First-principles data

formula; symmetry; case; method; remark; result
single gas-phase pair of neutral Ar and Rh atoms; -; lowest-energy electronic solution found; scalar-relativistic r2SCAN; -; "highest occupied one-electron energy level at an internuclear separation of 1.2 Å -5.31 eV; highest occupied one-electron energy level at an internuclear separation of 1.3 Å -5.16 eV; highest occupied one-electron energy level at an internuclear separation of 1.4 Å -5.07 eV; highest occupied one-electron energy level at an internuclear separation of 1.5 Å -4.99 eV; highest occupied one-electron energy level at an internuclear separation of 1.6 Å -4.82 eV; highest occupied one-electron energy level at an internuclear separation of 1.8 Å -4.51 eV"
4H-SiC; -; substitutional Cl on the C site, 4H polytype, charge +2, spin 1/2, on the hexagonal site of C, about Cs symmetry, nucleus: Si with 4 C at 1.89 to 1.91 Å and 1 Si at 2.63 Å, 2.63 Å from the atom with the most spin; DD-PBE0 on HSE06 geometries; -; Voronoi spin population of the atom 0.050 electrons
Ru(0001) (clean surface); -; "reaction RuO4 → RuO3* + O* at a full inhibitor layer of C6H6 (bound by C6H6 → C6H6*; 2.5 per nm²), cell footprint 1.57 nm², gas pressure set to 10 Pa"; transition-state theory on rev-vdW-DF2//r2SCAN+rVV10; "not checked against measurements; an upper limit; the inhibitors move aside, over an unknown barrier; with estimated vibrations"; log10 of the reactive sticking coefficient at 250 °C 0.0
β-Si3N4(0001) with 6.0 NH2 and 6.0 NH per nm²; -; reaction N-H* + Zr(NEtMe)4 → N-Zr(NEtMe)3* + HNEtMe (first ligand exchange), 1.50 nm² cell; HSE06-D3(BJ)//r2SCAN+rVV10; "r2SCAN+rVV10 missed its lab check on barriers; includes a rearrangement after desorption"; ΔE‡_overall, largest rise from any state to a subsequent one, desorption step included 0.77 eV
Al/Co-terminated CoAl(110) with adsorbed CoCl; -; -; rev-vdW-DF2; "this method missed its lab check; the program warned about an electronic state"; reaction energy of formation from solid cobalt, gaseous HCl and gaseous H2 -0.55 eV
polar orthorhombic Hf0.5Zr0.5O2 (space group 29) with cation-site Cd at 3.12% and compensating O vacancies on 1.56% of the O sublattice; -; fully relaxed at zero stress, one Zr16Hf15CdO63 special quasirandom structure, uniform switching path that exchanges the polar and spacer layers; HSE06 on r2SCAN+rVV10 geometries; "the band's highest image may be no saddle; another path to the same state is lower"; calculated VBM–CBM gap (at the transition state) 4.73 eV
CC(CF3)O adsorbed on Ir(211); -; -; optB88-vdW//rev-vdW-DF2; the same calculation in rev-vdW-DF2 missed its lab check; energy of formation from CH4(g), H2O(g), HF(g) and H2(g) 4.60 eV
SiMe3(NMe2) adsorbed on bare amorphous InGaZnO4; -; molecular adsorption, coverage 0.86 nm⁻²; r2SCAN+rVV10; one small patch, and a learned potential made the glass; "d_min(N_ads-Zn_surf) 2.07 Å; largest change in Si–N bond distance upon adsorption 0.094 Å; largest change in C–N bond distance upon adsorption 0.037 Å; largest change in Si–C bond distance upon adsorption -0.012 Å"
monoclinic ZrO2; -; Mg–vacancy defect pair (Mg_{Zr}–Va_{O}), lowest formation energy configuration for each q; r2SCAN; "its two charges lie on unlike sites or axes; one charge would lose its carrier to a band; not checked against measurements"; "E(-/2-) - E_VBM 4.16 eV; pressure coefficient of ε(-1/-2) − E_V 3 meV/GPa; d[E_C − ε(-1/-2)]/dP -3 meV/GPa"
gas-phase dissociative ionization e⁻ + SiCl3(OtBu) → SiCl2(OtBu)⁺ + Cl + 2 e⁻; -; -; B2GP-PLYP-D3(BJ)//ωB97X-D3(BJ); not checked against measurements; reaction threshold energy from thermochemistry at 0 K 11.61 eV
polar orthorhombic HfO2 (space group 29) with cation-site La at 6.25% and compensating O vacancies on 1.56% of the O sublattice; -; (001) film, +2% biaxial strain, one Hf30La2O63 SQS; r2SCAN+rVV10; -; "volume/cation 34.75 Å3; avg. polar displacement of anions vs. ideal fluorite lattice sites 0.252 Å; half the trace of the in-plane stress tensor (tensile positive) 7.7 GPa"
hydroxylated monoclinic HfO2(-111), with 2.3 terminal OH and 2.3 bridging OH per nm²; -; "surface Hf atom (bonded to 6 O; 1.9 Å below the surface's top heavy atom; one of 6 alike)"; PBEsol ΔSCF on r2SCAN+rVV10 geometries; "its lab check passed, but had no case like this; less sure for a transition metal in a compound"; Hf 4f7/2 CLS relative to the substrate component 0.20 eV
SiH3Cl adsorbate on a distorted, bare cubic TaN(100) slab; -; molecular adsorption, coverage 0.65 nm⁻²; rev-vdW-DF2; "the same calculation in r2SCAN+rVV10 missed its lab check; partly dissociated, with a bond stretched by over 18%; distant slab atoms move, so it may depend on the cell's size; the thin slab distorts; the surface is metastable, as it has a lower form; at best metastable, as a reacted form is lower in r2SCAN+rVV10"; ΔE_ads (negative means binding) -1.32 eV
wurtzite AlN with 16.7% Mg and 16.7% Hf on the cation sublattice; -; (0001) film, -1% biaxial strain, one Al32Mg8Hf8N48 SQS; PBEsol; not checked against measurements; longitudinal bulk acoustic wave velocity along the c axis, open circuit 7.59 km s⁻¹
benzene adsorbed on α-cristobalite SiO2(101) with 4.9 single silanols per nm²; -; molecular adsorption, coverage 0.61 nm⁻²; r2SCAN+rVV10; -; "E_def(surface) 0.07 eV; adsorbate distortion energy 0.00 eV; adsorbate-surface interaction energy E_int at the adsorbed geometry -0.61 eV; ΔE_c,nl on adsorption (nonlocal dispersion term) -0.26 eV"
Sc at the Σ5 (210)[001] symmetric tilt grain boundary in fcc Cu; -; one solute atom per 0.86 nm²; r2SCAN; only its sign was checked against measurements; "ΔW_sep per solute atom (Rice-Wang), as-cleaved solute site, negative for embrittlement 0.29 eV; change in work of separation per area, solute retained at the site exposed by cleavage 0.05 J m⁻²"
SiMeCl3 adsorbed on bare Ge(100), with buckled dimers (p(2×2)); -; molecular adsorption, coverage 0.78 nm⁻²; rev-vdW-DF2//r2SCAN+rVV10; "the same calculation in r2SCAN+rVV10 missed its lab check; at best metastable, as a reacted form is lower in r2SCAN+rVV10"; ΔE_ads (negative means binding) -0.43 eV
peroxy linkage formed by self-trapped holes (charge state +2) in an amorphous oxide of Ga and Zn in the atomic ratio 2:1; -; charge +2, as a peroxide ion, with O bonded to Ga at 1.96 Å, Zn at 2.22 Å, and O bonded to Ga at 1.94 Å, Ga at 1.96 Å; r2SCAN; a learned potential made the glass; "interatomic distance in the O–O bond 1.475 Å; highest harmonic wavenumber of the defect with the host atoms frozen 909 cm-1; mean q_Bader of that O -0.71 e"
W(110) (clean surface); -; "tetrakis(dimethylamido)hafnium adsorbed on a full inhibitor layer of isopropanol (bound by iPrOH → C3H7O* + ½ H2; 4.0 per nm²), 1.48 nm² surface unit cell"; optB88-vdW//r2SCAN+rVV10; not checked against measurements; adsorption energy of the intact molecule, negative when bound -0.89 eV
Al(CH3CH(CH2)CH3)2(iPr-amd) adsorbed on Al/Ni-terminated NiAl(110); -; iPr-amd: N,N'-diisopropylacetamidinate; detailed balance with unit sticking on rev-vdW-DF2; this method missed its lab check on binding energies; "log10(k_d/s⁻¹) for desorption at 200 °C 7.7; log10(k_d/s⁻¹) for desorption at 300 °C 9.6; log10(k_d/s⁻¹) for desorption at 400 °C 11.0"
amorphous phase of In-Ga-Zn-O with 4:2:3 cation stoichiometry; -; "O atom (bonded to 2 In and 2 Zn; 2.59 Å from the defect) at interstitial H (charge -1; as H on metal; nearest metals Zn at 1.6 Å, Zn at 2.0 Å, Ga at 2.5 Å, In at 3.2 Å and In at 3.2 Å)"; HSE06 on r2SCAN geometries; "such values missed their lab check; a learned potential made the glass; usually not the lowest form at this charge; the sign means little, as η is near 1"; C_Q (e²qQ/h) of ¹⁷O 1.84 MHz
initially unpassivated molybdenum (110) surface with bromine adsorbed to an areal density of 7.2 atoms/nm²; -; reaction Br(g) → Br(surface), surface unit cell of 0.84 nm²; rev-vdW-DF2//r2SCAN+rVV10; r2SCAN+rVV10 missed its lab check; mean differential reaction energy over the range from zero to this coverage -3.87 eV
rutile GeO2; P42/mnm; N on O's site next to interstitial H, in its lowest form at each charge; HSE06; "the supercell may bias an open shell's anisotropy; not checked against measurements"; "hydrostatic strain-induced shift in formation energy for charge state q = +1 at ΔV/V = -1.5%, with E_F at the valence band maximum 117 meV; hydrostatic strain-induced shift in formation energy for charge state q = +1 at ΔV/V = +1.5%, with E_F at the valence band maximum -115 meV; change in defect formation energy at -2% biaxial strain in the (001) plane for charge state +1, with the Fermi level at the VBM 195 meV; change in defect formation energy at +2% biaxial strain in the (001) plane for charge state +1, with the Fermi level at the VBM -193 meV; E_form(ε = -1%) − E_form(ε = 0), uniaxial σ ∥ [100], q = +1, E_F = E_V, lowest-energy orientation -21 meV; E_form(ε = +1%) − E_form(ε = 0), uniaxial σ ∥ [100], q = +1, E_F = E_V, lowest-energy orientation -72 meV"
first transition state in the aqueous cleavage of the Hf-O bond of Hf(OH)3-OSi(OH)3 (a cluster model of a silicate of Hf) by HCl; -; "3 further explicit waters, etchant at 1 mol/L, its parts already together, a path on which the metal first binds the new group; at this point: Hf-Cl forms"; ωB97M-V/SMD//B3LYP-D4; -; "Wiberg index of the scissile Hf–O bond to the leaving group 0.74; IAO charge on the central Hf atom 1.79 e; intrinsic atomic orbital (IAO) charge of the departing oxygen -0.96 e; Hf-Cl Wiberg bond order (forming bond) 0.13"